DFT results

Ni2AlSi2Ge in P21 by MS1 (remark: doubtful: it includes the strain energy of another functional's geometry) -> alloy formation enthalpy from the C2221 parent compounds Ni₂AlGe₃ and Ni₂AlSi₃ 12.02 meV atom⁻¹